Calculated properties

Formula & Symmetry & Functional & Spectral width of the transparent region above the lowest plasmon frequency [eV] & Width of the hyperbolic energy window [eV] & Chroma C* & CIE 1976 lightness (L*) & a* (redness/greenness) & b* \\
\hline
Na3SnBi2 & Pmma & r²SCAN+rVV10 & 0.13 & 1.47 & 2 & 87 & 0.00 & -2 \\